Simulation summary

[r²SCAN] VFe3Se4 (P-43m) (remark: doubtful; without LO-TO splitting): highest optical phonon frequency at Γ = 294 1/cm
[WC] Mg2ScSn (P4/mmm), +2.4% (001) biaxial strain, out-of-plane dimension fixed (remark: without LO-TO splitting): highest optical phonon frequency at Γ = 259 1/cm
[HSE06] Pb3Sn2SeTe4 (R-3m), under biaxial strain of -0.8% in the (11-20) plane (remark: without LO-TO splitting): highest optical phonon frequency at Γ = 140 1/cm
[r²SCAN] V2InN (R-3m) (remark: without LO-TO splitting): highest optical phonon frequency at Γ = 612 1/cm
[AM05] Sr2SbCl (R-3m) (remark: without LO-TO splitting): highest optical phonon frequency at Γ = 143 1/cm
[HSE06] Mg2SnSe4 (I-42m) (remark: without LO-TO splitting): highest optical phonon frequency at Γ = 275 1/cm
[r²SCAN] KMg4Sb3 (P4/mmm) (remark: without LO-TO splitting): highest optical phonon frequency at Γ = 280 1/cm
[PBEsol] MgZn3SeTe3 (Pmm2) (remark: without LO-TO splitting): highest optical phonon frequency at Γ = 277 1/cm